{"formula": "2H-tungsten telluride", "case": "2D sheet, 1 layer", "xc": "rev-vdW-DF2", "electron effective mass [mₑ]": 0.32}
{"formula": "Zn2ZrTiO6", "sg": "C2/m", "xc": "PW91", "electron effective mass [mₑ]": 1.18}
{"formula": "Sc3Al2N5", "sg": "C2/m", "xc": "PBEsol", "remark": "doubtful", "electron effective mass [mₑ]": 0.32}
{"formula": "Cs2Pb2Cl3IBr2", "sg": "Pmm2", "xc": "PBE", "electron effective mass [mₑ]": 0.26}
{"formula": "Rb2KAsClF5", "sg": "I4mm", "xc": "r²SCAN", "electron effective mass [mₑ]": 1.72}
{"formula": "ordered SnS1.75Se0.25", "sg": "Pm", "xc": "PBE+D3(BJ)", "remark": "doubtful", "electron effective mass [mₑ]": 0.37}
{"formula": "YLuO3", "sg": "R3c", "xc": "PBEsol", "electron effective mass [mₑ]": 0.43}
{"formula": "Sb2S2Te", "sg": "Cm", "xc": "LDA", "electron effective mass [mₑ]": 0.17}
{"formula": "Al3In2GaP3As3", "sg": "Cm", "xc": "PBEsol+D3(BJ)", "electron effective mass [mₑ]": 0.10}
{"formula": "K4MgNi3F12", "sg": "Im-3m", "xc": "PBEsol", "remark": "not the ground state", "electron effective mass [mₑ]": 1.51}
{"formula": "3R-molybdenum diselenide", "case": "2D sheet, 3 layers", "xc": "r²SCAN", "electron effective mass [mₑ]": 0.66}
{"formula": "ordered Sc0.75Ga0.5Al0.75BN3", "sg": "P3", "xc": "r²SCAN", "electron effective mass [mₑ]": 0.68}